Calculated properties

ZrC (Fm-3m), Cu migration by the vacancy mechanism, on Zr's site, paired with a vacancy of Zr, rich limits set by the pure elements or spontaneous vacancies, ignoring other compounds by PBEsol on r²SCAN geometries (remark: the same calculation in r2SCAN missed its lab check; a lower path may be missing; diffusion in real samples may be far faster) => activation energy of diffusion with equilibrium vacancies, Zr-rich 8.09 eV, activation energy of diffusion with equilibrium vacancies, C-rich 7.13 eV
diamond (carbon), O interstitial (O_i), electrically neutral, 1x10^20 defects/cc by HSE06 (partly with r²SCAN force constants) + T-matrix and Boltzmann transport (remark: the same calculation in r2SCAN missed its lab check; from a small supercell, whose images affect the defect strongly) => κL at 200 K 2100 W/(m·K), κL at 400 K 820 W/(m·K), κL at 600 K 614 W/(m·K)
adsorbed SiClI3 on Si-terminated Mo3Si(110) by RPBE//rev-vdW-DF2 (remark: the same calculation in rev-vdW-DF2 missed its lab check on binding energies; some starts fell apart, so it may be short-lived) => harmonic Gibbs free energy of adsorption at 10 Pa and 200 °C 0.54 eV, harmonic Gibbs free energy of adsorption at 10 Pa and 300 °C 0.81 eV, harmonic Gibbs free energy of adsorption at 10 Pa and 400 °C 1.08 eV
a free-standing (110) film of 8 cation layers cut from polar orthorhombic (Pca21) ZrO2, polar axis c, with 3 NH3 taken up on each face per 37 Å² cell by one-shot HSE06 on r²SCAN+rVV10 orbitals and geometries (remark: this method missed its lab check; some molecules are loosely bound and turn easily; sensitive to the arrangement of H; the k-mesh can miss a band edge) => IP (bulk VBM, average of both sides) 6.18 eV
baddeleyite-type hafnium oxide, O vacancy (VO), charge +1, spin 1/2, on the O site with 3 Hf at a mean 2.08 Å, about C1 symmetry, nucleus: Hf with 7 O at 2.04 to 2.24 Å, 6.25 Å from the atom with the most spin by DD-PBE0 on HSE06 geometries (remark: hardly checked against measurements for such a metal; the orbital term is left out, and may be large; the isotropic part lacks core polarization) => ¹⁷⁷Hf Fermi contact hyperfine interaction 11.2 MHz, dipolar ¹⁷⁷Hf hyperfine coupling constant T (A∥ = a_iso + 2T) 0.48 MHz
Ge-doped Ru(0001) (one substitutional dopant, site 4.2 Å below the surface) by rev-vdW-DF2 => height h of Ge above the top atoms of the bare surface -4.21 Å, off-centre displacement of the germanium atom 0.02 Å, distance from the germanium atom to its nearest ruthenium neighbor 2.67 Å, net Bader charge of Ge 0.19 e, maximal displacement magnitude among host atoms 0.04 Å
diamond cubic silicon, Ti interstitial (Ti_i), charge +2, spin 1, about C3v symmetry, nucleus: Si with 4 Si at 2.34 to 2.36 Å, 4.82 Å from the atom with the most spin, mean of 3 alike by HSE06 (remark: the isotropic part lacks core polarization) => weakest principal silicon-29 hyperfine coupling -10.9 MHz, intermediate-magnitude principal value of the ²⁹Si hyperfine tensor -11.1 MHz, largest-magnitude principal value of the ²⁹Si hyperfine tensor -13.2 MHz
bare Ru(0001) versus methylated amorphous SiO2 (a model of SiOCH), with 2.8 Si-CH3 and 1.4 OH per nm², initial uptake of tricarbonyl(trimethylenemethane)ruthenium after the inhibitor benzaldehyde (100 Pa; a layer with a one-molecule gap in each cell wherever it stays), precursor at 10 Pa by transition-state theory on rev-vdW-DF2//r²SCAN+rVV10 (no better than guessing on published processes) (remark: this method missed its lab check on sticking probabilities; first steps on ideal surfaces, not a film's selectivity; one patch of a glass that a learned potential made; the limits are for a further step that takes 1 s or no time; the slab may have a lower form; this approach missed its lab check on selectivity; uptake on Ru(0001) may be too high; uptake on SiOCH is rough) => minimum log10 ratio of the uptake rate on Ru(0001) to that on SiOCH at 250 °C 5.4, minimum log10 ratio of the uptake rate on Ru(0001) to that on SiOCH at 350 °C 4.4, upper bound for the uptake rate on Ru(0001) relative to that on SiOCH, as log10, at 250 °C 7.8, upper bound for the uptake rate on Ru(0001) relative to that on SiOCH, as log10, at 350 °C 8.6
gas-phase dissociative ionization e⁻ + TaF4(NHMe) → TaF4 + NHMe⁺ (rearranged) + 2 e⁻ by PBE0-D3(BJ)//ωB97X-D3(BJ) (remark: not checked against measurements) => thermodynamic energy threshold E_thr at 0 K 10.01 eV
Zr (P63/mmc), Ag migration by the interstitial mechanism by r2SCAN => μ(Ag) at the transition state 0.0 Bohr magnetons, saddle-point relaxation volume 23.4 Å³, minimum Ag-Zr distance at the transition state 2.57 Å
2-atom Al cluster on the bare InP(110) surface, minimum-energy configuration found, non-reacted with the surface by rev-vdW-DF2 (remark: the same calculation in r2SCAN+rVV10 missed its lab check; the flat form isn't level) => formation energy per atom relative to the bulk metal 0.80 eV, binding energy per atom relative to free atoms (positive = bound) 2.55 eV
InGaZnO4 in the amorphous state, O atom (bonded to 2 In and 1 Ga; 2.82 Å from the defect) at an O vacancy holding two H (charge +2; as one H on metal and a hydroxyl; the missing O was bonded to 3 In and 1 Zn; nearest metals In at 1.8 Å, Zn at 2.0 Å, In at 2.4 Å, In at 2.6 Å and Ga at 3.5 Å) by r2SCAN (remark: such values missed their lab check; a learned potential made the glass; includes a lasting rearrangement of the glass) => electric quadrupole coupling constant C_Q of the O-17 nucleus 3.96 MHz, asymmetry parameter η of the electric field gradient tensor 0.68
breaking of the Si-O bond in a cluster model of SiO2, Si(OH)3-OSi(OH)3, on reaction with F⁻ in the aqueous phase, plus 6 explicit H2O, etchant conc. 1 M, proceeding associatively by ωB97M-V/C-PCM//B3LYP-D4 (remark: this method missed its lab check) => relative Gibbs energy of the pre-reactive complex (25 °C, separated reactants as zero) -26.6 kJ/mol, first transition-state free energy referenced to the reactants at infinite separation (silicon–fluorine bond formation, 25 °C) 11.5 kJ/mol, ΔG of the adduct intermediate with respect to the separate reactants at 25 °C 4.6 kJ/mol, ΔG_TS2 relative to the free reactants (Si-O breaking, T = 25 °C) 34.7 kJ/mol, relative free energy of the product complex (PC) at 25 °C, with the sum of the isolated reactants set to zero 0.5 kJ/mol
hexagonal AlB2 (aluminum diboride) (No. 191), r2SCAN-relaxed structure by HSE06 + Boltzmann transport with a constant mean free path (remark: the same calculation in r2SCAN missed its lab check) => ordinary Hall coefficient R0 at 295 K in a weak field parallel to a (negative for electron-like carriers) -1.93 ×10⁻¹⁰ m³/C, 295 K low-field ordinary Hall coefficient (B along c, electrons negative, holes positive) -0.105 ×10⁻¹⁰ m³/C, ordinary Hall effect (OHE) coefficient averaged over orientations at 295 K (weak field, negative for electrons) -1.32 ×10⁻¹⁰ m³/C
the reaction Ti(CH3CH(CH3)O)(NH3)* → Ti(NH3)* + CH3CH(CH3)O* on N/Ti-terminated TiN(100) by harmonic transition-state theory on rev-vdW-DF2 (remark: this method missed its lab check on barriers) => lg(k_fwd/s⁻¹) at 200 °C -0.7, lg(k_fwd/s⁻¹) at 300 °C 1.9, lg(k_fwd/s⁻¹) at 400 °C 3.7
SiClCH2CHCH2 adsorbed on Si-terminated CoSi2(111) by optB88-vdW//rev-vdW-DF2 (remark: the same calculation in rev-vdW-DF2 missed its lab check) => ΔEf [CH4(g)/SiH4(g)/HCl(g)/H2(g) reference] 1.02 eV
diamond-cubic germanium, Si–N complex (SiGe–NGe), N↑ − N↓ equivalent to 1 μB at q = 0 and 0 μB at q = -1 by HSE06 (remark: the carrier changes its orbital on the way; from an extrapolated curve; such barriers missed their lab check, and real ones can be far lower) => height of the crossing point above the initial-state minimum in the configuration coordinate diagram, electron capture at q = 0 0.05 eV, classical barrier for hole capture at charge state -1 (configuration-coordinate diagram) 0.00 eV
Cu2Al3 (P-3m1), Cu vacancy by RPBE + transition-state theory with r²SCAN vibrations (remark: the same calculation in r2SCAN missed its lab check on diffusion in compounds; a lower path may exist) => base-10 logarithm of the point-defect diffusivity (cm²/s) at 300 °C for migration within the basal plane -12.0
gas-phase reaction Sc(acac)3 → Sc(acac)2 + acac, acac: acetylacetonato by a collision-limit estimate on PBE0-D3(BJ) (remark: not checked against measurements; the functionals disagree widely) => log10 of an upper bound on the high-pressure rate constant in s⁻¹ at 200 °C -27.6, log10 of an upper bound on the high-pressure rate constant in s⁻¹ at 300 °C -19.1, log10 of an upper bound on the high-pressure rate constant in s⁻¹ at 400 °C -13.2
gaseous GaI2, name: gallium diiodide by ωB97M-V//ωB97X-D3(BJ) (remark: not checked against measurements) => vertical ionisation energy (VIE) 8.25 eV, AIE 7.42 eV, adiabatic electron affinity 3.22 eV
saturated AlN(10-10) with one Al–NH2 bond per topmost Al and one N–H bond per topmost N, band of the bend of NH bonded to three Al (the lower in wavenumber of 2 such; one mode per cell) at the reacting site after the step N-H* + MoO2Cl2 → N-MoO2Cl* + HCl, supercell cross-section 0.9 nm² by r²SCAN+rVV10 (remark: the product may have lower forms) => proportion of the band due to the named motion 72 %
fluorinated (111)-oriented slab of bixbyite In2O3 with 3.4 × 10¹⁴ fluorine atoms per cm², ligand transfer F* + SiCl4 → Cl* + SiFCl3, which hands Cl to a top In atom (originally bonded to 3 O and 3 F), 1.78 nm^2 surface supercell by transition-state theory on r²SCAN+rVV10 (remark: this method missed its lab check on barriers) => log10 of the rate per vacant site in s⁻¹ for barrier crossing from the gas phase, 1 Torr and 150 °C -3.2, log10 of the rate per vacant site in s⁻¹ for barrier crossing from the gas phase, 1 Torr and 250 °C -2.4, log10 of the rate per vacant site in s⁻¹ for barrier crossing from the gas phase, 1 Torr and 350 °C -1.9, log10 of the rate coefficient in s⁻¹ for crossing the activation barrier from the adsorbed state, 150 °C 2.4, log10 of the rate coefficient in s⁻¹ for crossing the activation barrier from the adsorbed state, 250 °C 4.2, log10 of the rate coefficient in s⁻¹ for crossing the activation barrier from the adsorbed state, 350 °C 5.3
HCHO* → HCO* + H* on the Si-terminated NiSi2(111) surface by harmonic transition-state theory on rev-vdW-DF2 (remark: this method missed its lab check on barriers) => lg(k_fwd/s⁻¹) at 200 °C -0.2, lg(k_fwd/s⁻¹) at 300 °C 2.1, lg(k_fwd/s⁻¹) at 400 °C 3.7, lg(k_rev/s⁻¹) at 300 °C, site-normalised, unit coverages 6.1, log10 of the fraction of gas-phase collisions with the surface that lead to reaction at 300 °C -2.9
aqueous cleavage of the Al-O bond of Al(OH)2(H2O)-OSi(OH)3 (a cluster model of a silicate of Al) by two HF, via initial addition of the incoming ligand to the metal, 1 M etchant as a preformed complex, 3 added explicit waters by PBE0-D3(BJ)/SMD//B3LYP-D4 (remark: this method missed its lab check; the metal has fewer neighbors than in many solids, so may react far more easily than its film; the metal may hold too few waters; ωB97M-V's barriers on metals are below measured ones; forms with a further bridge, which can be much lower, were left out) => Gibbs free energy barrier at 25 °C (largest rise from the reactants or any preceding minimum) 39.9 kJ/mol, log10 of the reaction rate per bond in 1/s from the Eyring equation at 25 °C with the preassociated etchant complex at 1 M 5.8